r²SCAN+rVV10 predicts that an unsupported 4-cation-layer (100) slab cleaved from ferroelectric o-HfO2 (Pca21) (polar axis along c, 2 H2O adsorbed on each surface per 25 Å² cell) (remark: not checked against measurements; sensitive to the arrangement of H; the k-mesh can miss a band edge) has an ionisation energy (mean of both faces) of 6.00 eV, an electron affinity (mean of both faces) of 0.92 eV and a computed band gap (counting any surface states) of 5.08 eV.